DFT results

cubic Sr2Si by HSE06 => theoretical band gap 0.77 eV
RbMgBi (P4/nmm, tetragonal), start: r²SCAN by GW (G0W0 from r2SCAN) => theoretical band gap 1.22 eV
CuInSi4P4 (P1, triclinic) by r2SCAN => theoretical band gap 0.97 eV
GaO(OH) (R3m, rhombohedral) by HSE06 => theoretical band gap 5.70 eV [observed: GaO(OH) (α, orthorhombic, Pnma): optical gap = 5.27 eV (direct allowed, sol-gel film on quartz annealed at 300 C, UV-VIS absorption)]
AgAlHfSe4 (P4122) by HSE06 => theoretical band gap 1.32 eV
NaY2Al7C7 (P-6m2, hexagonal) by r2SCAN => theoretical band gap 0.44 eV
CaCuSb (P4/nmm, tetragonal) by HSE06 => theoretical band gap 0.00 eV
BaIn2Te4 (Cccm, orthorhombic), start: r²SCAN by GW (G0W0 from r2SCAN) => theoretical band gap 2.21 eV